formula  case  functional  remark  high-temperature end of the ALD window for a scan from 50 to 400 °C [°C]
thermal atomic layer deposition of Ru on Ru(0001) using Ru(CH2CHCHCH2)(CO)3, O2 and H2, pulsed in that order  doses: 10 Pa for 2 s then 100 Pa for 10 s then 100 Pa for 10 s, with 5 s purges  a mean-field microkinetic model on r²SCAN+rVV10//rev-vdW-DF2 (worse than guessing on published processes)  this model missed its lab check; the precursor already loosens a ligand as it lands; the model has no sink for the precursor's carbon, so any that stays limits growth; no sign that the precursor is stable  400
thermal ALD of rhodium films on Rh(211) from Rh(CH2CHCH2)3, with H2 as the second reactant  doses: 10 Pa for 2 s then 100 Pa for 10 s, with 5 s purges  a mean-field microkinetic model on r²SCAN+rVV10//rev-vdW-DF2 (worse than guessing on published processes)  this model missed its lab check; every site acts as a step edge in the model; the precursor already loosens a ligand as it lands; the model has no sink for the precursor's carbon, so any that stays limits growth; no sign that the precursor is stable; the slab's lower magnetic state isn't used  400
thermal ALD of iridium on Ir(111) from (ethylcyclopentadienyl)(1,3-cyclohexadiene)iridium(I) with consecutive O3 and H2 pulses  doses: 10 Pa for 2 s then 100 Pa for 10 s then 100 Pa for 10 s, with 5 s purges, chd: 1,3-cyclohexadiene  a mean-field microkinetic model on r²SCAN+rVV10//rev-vdW-DF2 (worse than guessing on published processes)  this model missed its lab check; the model has no sink for the precursor's carbon, so any that stays limits growth; no sign that the precursor is stable  400